PbSr<sub>3</sub>Te<sub>4</sub> (R-3m), temperature: 600, bands: hse06, doping: 21 | Boltzmann transport with scattering in proportion to the density of states (r2SCAN's bands fitted to HSE06's, with spin-orbit coupling) | Seebeck coefficient α with DOS-proportional scattering at a p-type doping level of 10²¹ cm⁻³ and 600 K: 4 μV K⁻¹
sodium phosphide (P2<sub>1</sub>3), temperature: 600, bands: hse06, doping: 21 | Boltzmann transport with scattering in proportion to the density of states (r2SCAN's bands fitted to HSE06's, with spin-orbit coupling) | Seebeck coefficient α with DOS-proportional scattering at a p-type doping level of 10²¹ cm⁻³ and 600 K: 150 μV K⁻¹
CdCsIBr<sub>2</sub> (P4/mmm), temperature: 600, bands: hse06, doping: 21 | Boltzmann transport with scattering in proportion to the density of states (r2SCAN's bands fitted to HSE06's, with spin-orbit coupling) | Seebeck coefficient α with DOS-proportional scattering at a p-type doping level of 10²¹ cm⁻³ and 600 K: 42 μV K⁻¹
osmium ditelluride (Pa-3), temperature: 600, bands: hse06, doping: 21 | Boltzmann transport with scattering in proportion to the density of states (r2SCAN's bands fitted to HSE06's, with spin-orbit coupling) | Seebeck coefficient α with DOS-proportional scattering at a p-type doping level of 10²¹ cm⁻³ and 600 K: 137 μV K⁻¹
CdCu<sub>2</sub>SiS<sub>4</sub> (P-42m), temperature: 600, bands: hse06, doping: 21 | Boltzmann transport with scattering in proportion to the density of states (r2SCAN's bands fitted to HSE06's, with spin-orbit coupling) | Seebeck coefficient α with DOS-proportional scattering at a p-type doping level of 10²¹ cm⁻³ and 600 K: 7 μV K⁻¹
InKO<sub>2</sub> (R-3m), temperature: 600, bands: hse06, doping: 21 | Boltzmann transport with scattering in proportion to the density of states (r2SCAN's bands fitted to HSE06's, with spin-orbit coupling) | Seebeck coefficient α with DOS-proportional scattering at a p-type doping level of 10²¹ cm⁻³ and 600 K: 239 μV K⁻¹